In5P2As2Sb in I-4m2, no. 119 was studied in LDA, where its elastic constant C44 equals 36.44 GPa, its Poisson's ratio (Hill average) equals 0.300, its Vickers hardness (empirical estimate) equals 4.210 GPa, its longitudinal speed of sound in a polycrystal equals 4.222 km/s, its transverse speed of sound in a polycrystal equals 2.257 km/s and its elastic Debye temperature equals 248.6 K.
In4GaAlN6 in P3m1, no. 156 was studied in PET-OMat-S (machine-learned potential), where its elastic constant C44 equals 57.55 GPa.
Fe4Ni in I4/m, no. 87 was studied in PET-OMat-S (machine-learned potential), where its elastic constant C44 equals 104.1 GPa, its Poisson's ratio (Hill average) equals 0.325, its longitudinal speed of sound in a polycrystal equals 5.469 km/s, its transverse speed of sound in a polycrystal equals 2.787 km/s and its elastic Debye temperature equals 411.1 K.
Within SevenNet-l3i5 (machine-learned potential), In2GaTe2Se in P3m1, no. 156 is found to have an elastic constant C44 of 23.45 GPa, a Poisson's ratio (Hill average) of 0.309, a longitudinal speed of sound in a polycrystal of 3.283 km/s, a transverse speed of sound in a polycrystal of 1.725 km/s and an elastic Debye temperature of 189.1 K.
Within MACE-MPA-0 (machine-learned potential), Ga7AsSb6 in R3m is found to have an elastic constant C44 of 22.26 GPa, a Poisson's ratio (Hill average) of 0.281 and a Vickers hardness (empirical estimate) of 3.848 GPa.
NbW2CrP2 in P4mm was studied in PET-OMat-S (machine-learned potential), where its elastic constant C44 equals 98.25 GPa, its Poisson's ratio (Hill average) equals 0.250, its longitudinal speed of sound in a polycrystal equals 5.752 km/s, its transverse speed of sound in a polycrystal equals 3.321 km/s and its elastic Debye temperature equals 449.8 K.
Within PBEsol, ScInAl2O6 in R3, no. 146 is found to have an elastic constant C44 of 94.15 GPa, a highest zone-centre vibration of the computed cell of 683.6 cm⁻¹, a Poisson's ratio (Hill average) of 0.295, a longitudinal speed of sound in a polycrystal of 8.169 km/s, a transverse speed of sound in a polycrystal of 4.407 km/s and an elastic Debye temperature of 673.3 K.
Co6Cu in R-3m was studied in EAM (force field), where its elastic constant C44 equals 51.69 GPa, its Poisson's ratio (Hill average) equals 0.336, its longitudinal speed of sound in a polycrystal equals 5.292 km/s, its transverse speed of sound in a polycrystal equals 2.629 km/s and its elastic Debye temperature equals 392.0 K.
InGa2Bi3 in I-4m2, no. 119 was studied in PET-OMat-S (machine-learned potential), where its elastic constant C44 equals 20.87 GPa, its Poisson's ratio (Hill average) equals 0.301, its longitudinal speed of sound in a polycrystal equals 2.819 km/s, its transverse speed of sound in a polycrystal equals 1.504 km/s and its elastic Debye temperature equals 151.6 K.
TaMoC2 in P-6m2, no. 187 was studied in PET-MAD-S 1.6 (machine-learned potential), where its elastic constant C44 equals 122.7 GPa, its Poisson's ratio (Hill average) equals 0.235, its longitudinal speed of sound in a polycrystal equals 6.412 km/s, its transverse speed of sound in a polycrystal equals 3.772 km/s and its elastic Debye temperature equals 560.1 K.
rhombohedral Bi2Se3 in R-3m, no. 166 was studied in LDA, where its elastic constant C44 equals 40.28 GPa and its Poisson's ratio (Hill average) equals 0.264.
Within MACE-MPA-0 (machine-learned potential), NaPd2O3 in R-3m, no. 166 is found to have an elastic constant C44 of 4.19 GPa, a highest zone-centre vibration of the computed cell of 469.9 cm⁻¹ and a Poisson's ratio (Hill average) of 0.365.
Within PBE, ZnHfO3 in R3c, no. 161 is found to have an elastic constant C44 of 74.93 GPa, a Poisson's ratio (Hill average) of 0.297, a longitudinal speed of sound in a polycrystal of 5.719 km/s, a transverse speed of sound in a polycrystal of 3.073 km/s and an elastic Debye temperature of 448.1 K.
ordered Sc0.8In0.2N in I4/mmm, no. 139 was studied in PET-OMat-S (machine-learned potential), where its elastic constant C44 equals 135.5 GPa.
Ta2NbC3 in P-3m1, no. 164 was studied in PET-OMAD-S (machine-learned potential), where its elastic constant C44 equals 195.8 GPa.
Within PBE+D3, InGaSeTe in R3m, no. 160 (remark: doubtful) is found to have an elastic constant C44 of 9.93 GPa and a Poisson's ratio (Hill average) of 0.252.
Within SevenNet-l3i5 (machine-learned potential), InAl2GaO6 in R3 is found to have an elastic constant C44 of 87.30 GPa, a highest zone-centre vibration of the computed cell of 681.1 cm⁻¹, an energy of mixing from InGa3O6 and InAl3O6 in the R3 structure of 1.565 meV/atom, a Poisson's ratio (Hill average) of 0.282, a longitudinal speed of sound in a polycrystal of 7.645 km/s and a transverse speed of sound in a polycrystal of 4.214 km/s.
Within SevenNet-l3i5 (machine-learned potential), GeSi2C2Sn in P3m1, no. 156 is found to have an elastic constant C44 of 52.37 GPa.
Within PET-MAD-S 1.6+D3(BJ) (machine-learned potential), BiSbSeTe2 in R3m, no. 160 is found to have an elastic constant C44 of 20.74 GPa and a Poisson's ratio (Hill average) of 0.250.
Within PBEsol, Sc3BiO6 in R3, no. 146 is found to have an elastic constant C44 of 70.30 GPa, a Poisson's ratio (Hill average) of 0.310, a longitudinal speed of sound in a polycrystal of 6.520 km/s, a transverse speed of sound in a polycrystal of 3.419 km/s and an elastic Debye temperature of 490.2 K.
Within rigid-ion Morse (force field), Mg3ZnSi2O8 in P-3m1, no. 164 is found to have an elastic constant C44 of 68.18 GPa, a Poisson's ratio (Hill average) of 0.318, a longitudinal speed of sound in a polycrystal of 7.001 km/s, a transverse speed of sound in a polycrystal of 3.620 km/s and an elastic Debye temperature of 548.1 K.
chalcopyrite LiInTe2 in I-42d, no. 122 was studied in PBE+D3(BJ), where its elastic constant C44 equals 17.58 GPa, its Poisson's ratio (Hill average) equals 0.316, its longitudinal speed of sound in a polycrystal equals 3.079 km/s, its transverse speed of sound in a polycrystal equals 1.598 km/s and its elastic Debye temperature equals 167.8 K.
Within PET-MAD-S 1.6 (machine-learned potential), CaAlAs in P3m1, no. 156 is found to have an elastic constant C44 of 37.29 GPa, a Poisson's ratio (Hill average) of 0.245, a longitudinal speed of sound in a polycrystal of 5.330 km/s, a transverse speed of sound in a polycrystal of 3.096 km/s and an elastic Debye temperature of 352.9 K.
Within PET-MAD-S 1.6 (machine-learned potential), Al2CS in R3m, no. 160 is found to have an elastic constant C44 of 49.64 GPa, a Poisson's ratio (Hill average) of 0.220, a longitudinal speed of sound in a polycrystal of 8.387 km/s, a transverse speed of sound in a polycrystal of 5.027 km/s and an elastic Debye temperature of 666.4 K.